| Compound | System | Theory | Remark | Hf 4f binding-energy shift from gaseous HfF4 (Fermi-level reference for the solid, vacuum-level reference for the gas) [eV] |
|---|---|---|---|---|
| monoclinic HfO2(010) slab contacted on both sides by TiN(001), with a surplus of 7.5 O atoms nm⁻² | Hf atom (bonded to 7 O at 2.01 to 2.23 Å; 3.4 Å from the defect's centre; 3.7 Å into the monoclinic HfO2(010) from the electrode's outer plane) at La on Hf's site (3.0 Å into the monoclinic HfO2(010) from the electrode's outer plane) in a stack | r²SCAN ΔSCF | atoms' shifts narrowly missed their lab check; one small model of the interface; includes a wider rearrangement of the stack; the oxide's binding energies are probably too high | -9.54 |
| amorphous HfO2 between W(110) electrodes | Hf atom (bonded to 5 O at 2.05 to 2.20 Å and 1 W at 2.83 Å; 2.6 Å into the amorphous HfO2 from the electrode's outer plane) in a stack | LAK ΔSCF on r²SCAN geometries | atoms' shifts narrowly missed their lab check; one small model of the interface; the stack has a lower, rebuilt form; the oxide's binding energies are probably too high | -9.39 |
| a-HfO2 between platinum (111) contacts | Hf atom (bonded to 5 O at 2.02 to 2.19 Å and 2 Pt at 2.63 to 3.39 Å; 2.3 Å into the amorphous HfO2 from the electrode's outer plane) in a stack | r²SCAN ΔSCF | atoms' shifts narrowly missed their lab check; one small model of the interface; the stack has a lower, rebuilt form; the oxide's binding energies are probably too high | -9.83 |
| o-Hf0.5Zr0.5O2 layer with TiN(111) contacts on both sides and a surplus of 5.6 O atoms per nm² | Hf atom (bonded to 6 O at 2.07 to 2.45 Å and 1 C at 2.12 Å; bonded to the added C; 2.8 Å into the orthorhombic Hf0.5Zr0.5O2 from the electrode's outer plane that the polarization points towards) at interstitial C (1.4 Å outside the electrode's outer plane that the polarization points towards) in a stack | LAK ΔSCF on r²SCAN geometries | atoms' shifts narrowly missed their lab check; one small model of the interface; the oxide has a head-to-head domain wall; includes a wider rearrangement of the stack; a final state screened by an electron from the metal, up to 1 eV under the poorly screened one; the oxide's binding energies are probably too high | -8.80 |
| a-HfO2 between ruthenium (0001) contacts | Hf atom (bonded to 5 O at 2.09 to 2.15 Å and 2 Ru at 2.86 to 3.27 Å; 2.0 Å from the defect's centre; 2.6 Å into the amorphous HfO2 from the electrode's outer plane) at an O vacancy (2.2 Å into the amorphous HfO2 from the electrode's outer plane) in a stack | LAK ΔSCF on r²SCAN geometries | atoms' shifts narrowly missed their lab check; one small model of the interface; the stack has a lower, rebuilt form; includes a wider rearrangement of the stack; a final state screened by an electron from the metal, up to 1 eV under the poorly screened one; the oxide's binding energies are probably too high | -9.15 |